DFT results

## S at the Σ5 (210)[001] symmetric tilt grain boundary in fcc Ag, substituting for Ag on the boundary plane, one solute atom per 0.75 nm²
r²SCAN results
remark: this method missed its lab check
solute binding energy relative to a substitutional site in bulk Ag, negative if bound: -0.57 eV